{"formula": "SnGeS3", "sg": "P21/c", "case": "Ge antisite on the Sn site", "xc": "HSE06", "transition level above valence band (0/-2) [eV]": 1.54, "transition level below conduction band (0/-2) [eV]": 0.62}
{"formula": "wurtzite zinc oxide", "sg": "P63mc", "case": "Zn-site Rh", "xc": "DD-RSH-CAM", "transition level above valence band (+3/+2) [eV]": 0.50, "transition level below conduction band (+3/+2) [eV]": 3.42, "transition level above valence band (+2/+1) [eV]": 1.62, "transition level below conduction band (+2/+1) [eV]": 2.30, "transition level above valence band (+1/0) [eV]": 1.74, "transition level below conduction band (+1/0) [eV]": 2.18}
{"formula": "ferroelectric orthorhombic hafnium oxide", "case": "Hf-site Ta neighboring Hf-site Sr", "xc": "PBE0", "transition level above valence band (-1/-2) [eV]": 5.37}
{"formula": "CdGa4As4S", "sg": "R3m", "case": "Cd-site In", "xc": "HSE06", "transition level above valence band (+1/0) [eV]": 1.24, "transition level below conduction band (+1/0) [eV]": 0.00}
{"formula": "benitoite-type BaSi4O9", "case": "H interstitial", "xc": "HSE06", "transition level above valence band (+1/-1) [eV]": 4.17, "transition level below conduction band (+1/-1) [eV]": 2.02}
{"formula": "YAgTe2", "sg": "P-421m", "case": "Fe on Y's site", "xc": "r2SCAN+rVV10 with HSE06 band edges", "remark": "further charges may be stable", "transition level above valence band (0/-1) [eV]": 0.25, "transition level below conduction band (0/-1) [eV]": 1.19, "transition level above valence band (-1/-2) [eV]": 1.30, "transition level below conduction band (-1/-2) [eV]": 0.15}
{"formula": "Cu6As4S9", "sg": "P1", "case": "As-site Se, at (0.87, 0.29, 0.37), Wyckoff 1a", "xc": "r2SCAN with HSE06 band edges", "remark": "further charges may be stable", "transition level above valence band (0/-1) [eV]": 0.10, "transition level below conduction band (0/-1) [eV]": 1.01}
{"formula": "C2H4K2N2O5", "sg": "P21/c", "case": "K vacancy, site 4e at 0.19 0.74 0.22", "xc": "r2SCAN+rVV10 with HSE06 band edges", "remark": "further charges may be stable", "transition level above valence band (0/-1) [eV]": 1.76, "transition level below conduction band (0/-1) [eV]": 2.75}